Simulation summary

C10H7N3 (P-1), -1.2% biaxial strain in the (010) plane
functional: HSE06+D3(BJ)
calculated smallest direct gap: 3.076 eV